1. (110)-oriented YTi2N3 surface in I4/mmm, no. 139: DFT (r2SCAN) work function 2.06 eV
2. Zr6FeSn2 in P-62m, (10-10) surface: DFT (r2SCAN) work function 3.89 eV
3. Sc6AsS3 in P21/m, (30-1) surface: DFT (r2SCAN) work function 3.12 eV
4. (10-11)-oriented HoMg2Co9 surface in R-3m, no. 166: DFT (r2SCAN) work function 3.38 eV
5. (110)-oriented Ta7W5 surface in P4/mmm, no. 123: DFT (r2SCAN) work function 4.85 eV
6. (100)-oriented half-Heusler VCoSb surface: DFT (r2SCAN) work function 3.97 eV
7. SrPt5 in P6/mmm, (10-10) surface: r2SCAN+rVV10 work function 3.32 eV
8. (010)-oriented Sc6Ni2N surface in P2_1/c, no. 14, treated as non-magnetic: DFT (r2SCAN) work function 2.79 eV
9. (102)-oriented YWC2 surface in Pnma, no. 62: DFT (r2SCAN) work function 3.27 eV
10. Zr6ON2 in Pnnm, (012) surface: DFT (r2SCAN) work function 3.13 eV
11. (11-28)-oriented SrGaGe surface in P6_3/mmc, no. 194: r2SCAN+rVV10 work function 3.53 eV
12. Zr3CdO in Pm-3m, (111) surface: DFT (r2SCAN) work function 4.15 eV
13. (301)-oriented Nb2Co surface in I4/mcm, no. 140, treated as non-magnetic: DFT (r2SCAN) work function 3.91 eV
14. (100)-oriented Tb4RuTe surface in Pnma, no. 62: DFT (r2SCAN) work function 2.85 eV
15. (151)-oriented FePt5 surface in Cmmm, no. 65: DFT (r2SCAN) work function 5.28 eV
16. (211)-oriented Hf2Co surface in I4/mcm, no. 140: DFT (r2SCAN) work function 4.04 eV
17. (001)-oriented BaAg6Ge2 surface in P4/mmm, no. 123: r2SCAN+rVV10 work function 2.06 eV
18. Fe3Co in P4/mmm, (112) surface: DFT (r2SCAN) work function 4.23 eV
19. Pr2Pd3Ge5 in Ibam, (021) surface: DFT (r2SCAN) work function 4.09 eV
20. (010)-oriented Hg2In5Te2 surface in Cmce, no. 64: r2SCAN+rVV10 work function 4.05 eV
21. (221)-oriented Sc3Pt4In surface in Pmma, no. 51: DFT (r2SCAN) work function 3.88 eV
22. Ag4Sn3Se8 in R-3m, (10-14) surface: r2SCAN+rVV10 work function 5.49 eV
23. (10-12)-oriented Sr4Cd3Si5 surface in P6_3/mmc, no. 194: DFT (r2SCAN) work function 2.60 eV
24. (0001)-oriented HfNb2C2 surface in R-3m, no. 166: DFT (r2SCAN) work function 4.68 eV